Simulation summary

formula & case & theory & remark & result \\
\hline
amorphous Al$_2$O$_3$ with 7.2 OH per 100 Å² of surface & reaction O-[C3H9Si]* + GaMe3 → O-GaMe2* + [C3H9Si]Me (GaMe3 = trimethylgallium) at a full inhibitor layer of (dimethylamino)trimethylsilane (bound by SiMe3(NMe2) + H* → SiC3H9* + C2H7N; 2.7 per nm²), less one molecule per cell,, supercell area of 1.11 nm² & r2SCAN+rVV10 & an unconfirmed saddle; one patch of a glass that a learned potential made; the slab has a lower form & QTAIM charge of the reacting O atom at the transition state -1.61 e; QTAIM charge of the reacting Si atom at the transition state 2.94 e; QTAIM charge of the reacting Ga atom at the transition state 1.48 e; QTAIM charge of the reacting C atom at the transition state -0.62 e \\
amorphous SiO$_2$ with 4.1 OH per 100 Å² of surface & reaction O-H* + Ru(C6H6)(chd) → O-Ru(C6H6)(chd·H)* (Ru(C6H6)(chd) = (benzene)(1,3-cyclohexadiene)ruthenium) at a full inhibitor layer of bis(dimethylamino)dimethylsilane (bound by SiMe2(NMe2)2 + H* → SiC4H12N* + C2H7N; 2.1 per nm²), supercell area of 1.45 nm² & r2SCAN+rVV10 & one patch of a glass that a learned potential made; the slab has a lower form & QTAIM charge of the reacting O atom at the transition state -1.56 e; QTAIM charge of the reacting H atom at the transition state 0.22 e; QTAIM charge of the reacting Ru atom at the transition state 0.81 e; QTAIM charge of the reacting C atom at the transition state -0.13 e \\
amorphous HfO$_2$ with 6.7 OH per 100 Å² of surface & reaction O-H* + Hf(NMe2)4 → O-Hf(NMe2)3* + HNMe2 (Hf(NMe2)4 = tetrakis(dimethylamido)hafnium) at a full inhibitor layer of methoxytrimethylsilane (bound by SiMe3(OMe) + H* → SiC3H9* + CH4O; 2.5 per nm²), supercell area of 1.19 nm² & r2SCAN+rVV10 & a surface atom is drawn up, over an unknown barrier; one patch of a glass that a learned potential made & QTAIM charge of the reacting O atom at the transition state -1.32 e; QTAIM charge of the reacting H atom at the transition state 0.58 e; QTAIM charge of the reacting Hf atom at the transition state 2.47 e; QTAIM charge of the reacting N atom at the transition state -1.23 e \\